First-principles data

[PBEsol + transition-state theory with r2SCAN vibrations] orthorhombic TiSi (titanium monosilicide) (Pnma, orthorhombic), stoichiometric crystal (remark: the same calculation in r2SCAN missed its lab check on diffusion in compounds; leaves out a mechanism that could be faster; a lower path may exist): diffusion activation energy Q of Ti along [010] for net transport, not tracer diffusion, at 300 °C = 5.21 eV, log10 D_Ti (cm²/s) at 100 °C, ∥ b, net transport, not tracer = -70.4, log10 D_Ti (cm²/s) at 300 °C, ∥ b, net transport, not tracer = -45.8, log10 D_Ti (cm²/s) at 400 °C, ∥ b, net transport, not tracer = -39.0
[r2SCAN + transition-state theory with r2SCAN vibrations] orthorhombic TiSi2 (titanium disilicide) (Cmcm, orthorhombic), 0.2 at.% excess Ti (remark: this method missed its lab check on diffusion in compounds; leaves out a mechanism that could be faster; a lower path may exist): local Arrhenius slope −kB ∂ln D/∂(1/T) at 300 °C for net-transport, non-tracer D of Ti along c = 5.06 eV, base-10 logarithm of the net-transport diffusion coefficient of titanium along [001], as distinct from its tracer value, in cm²/s at 100 °C = -65.4, base-10 logarithm of the net-transport diffusion coefficient of titanium along [001], as distinct from its tracer value, in cm²/s at 300 °C = -41.7, base-10 logarithm of the net-transport diffusion coefficient of titanium along [001], as distinct from its tracer value, in cm²/s at 400 °C = -35.1, c-axis diffusion prefactor D0 for net mass transport of Ti (non-tracer) = 600 cm²/s, activation volume of the non-tracer, net-transport diffusivity of Ti in the [001] direction = 1.96 atomic volumes
[RPBE + transition-state theory with r2SCAN vibrations] Ti5Si3 (P63/mcm), stoichiometric crystal (remark: the same calculation in r2SCAN missed its lab check on diffusion in compounds; a lower path may exist): in-plane (basal) diffusion activation energy Q of Ti at 300 °C (net atomic transport, not tracer) = 5.14 eV, log10[D_Ti (cm² s⁻¹)] for net mass transport, not tracer diffusion, at 100 °C, ⊥ c = -67.9, log10[D_Ti (cm² s⁻¹)] for net mass transport, not tracer diffusion, at 300 °C, ⊥ c = -43.7, log10[D_Ti (cm² s⁻¹)] for net mass transport, not tracer diffusion, at 400 °C, ⊥ c = -37.0
[r2SCAN + transition-state theory with r2SCAN vibrations] orthorhombic Al2 Ti1 (Cmmm, orthorhombic), 0.2 at.% excess Al, with the a axis shorter than b (remark: this method missed its lab check on diffusion in compounds; uses lower magnetic states in which it wasn't relaxed; a lower path may exist): Ea of the net-transport (non-tracer) diffusivity of Ti along a at 300 °C = 2.86 eV, log₁₀(Da / cm² s⁻¹) for net Ti transport at 100 °C (non-tracer) = -42.0, log₁₀(Da / cm² s⁻¹) for net Ti transport at 300 °C (non-tracer) = -28.7, log₁₀(Da / cm² s⁻¹) for net Ti transport at 400 °C (non-tracer) = -24.9, frequency factor D0 for net Ti transport along a (not the tracer value) = 0.0003 cm²/s, activation volume ΔV* of the net-transport diffusion coefficient of Ti along a (not the tracer coefficient) = 1.05 atomic volumes